Task: estimate the r2SCAN meta-GGA result for monoclinic Y2FeCrO6 (yttrium iron chromium oxide) (P2_1/c).
Answer: energy above competing phases 3 meV/atom

Task: estimate the RPBE result for the (10-10) hexagonal intermetallic YNi5 surface (P6/mmm).
Answer: adsorption energy of O by RPBE -1.695 eV, adsorption energy of OOH by RPBE 3.35 eV and adsorption energy of O less that of OOH by RPBE -5.04 eV